Compound & Case & Functional & Remark & r(H–H) within the adsorbate [Å] \\
\hline
H2 adsorbed on Al-terminated RuAl(100) precovered with 5.6 Cl per nm² & 1.07 nm² cell & rev-vdW-DF2 & the search may have missed a lower arrangement of the layer & 0.77 \\